| Crystal | Space group | Case | Functional | Remark | Result |
|---|---|---|---|---|---|
| MgSb2F8 | - | sheet | HSE12s | - | electron affinity 1.16 eV |
| CsRb2Ag3Bi2 intermetallic | R-3m | neutral interstitial hydrogen, 32-atom supercell, elemental reference states | r²SCAN | - | formation energy 0.99 eV |
| ordered Hf0.5Ti0.5N | P63/mmc | neutral hafnium antisite on the titanium site, 32-atom supercell, elemental reference states | GGA-PBEsol | - | formation energy 0.00 eV |
| ordered Hg0.25Zn0.75Se0.75Te0.25 | Pm | sulfur substitutional on selenium (next to 1 Hg and 3 Zn), with 8.33% sulfur | GGA-PBEsol | - | computed gap between filled and empty levels 0.144 eV |
| Cd4SSe3 | P3m1 | Ga substituting for Cd (site 3 of 8), 1 in 24 | r²SCAN | doubtful | net spin moment of the cell 0.334 μB; largest spin moment on one atom 0.074 μB |
| TaRh5Ga4 | P4/mmm | (110) surface, 4.1 Å film | r²SCAN+SOC | - | computed band gap 0.00 eV |
| CdAcAsO | P4/nmm | - | TASK | - | computed band gap 2.00 eV |
| TiZr2GeO8 | I-4 | gallium substitutional on germanium, 1 in every 4 substituted | GGA-PBEsol | - | substitution energy 1.75 eV |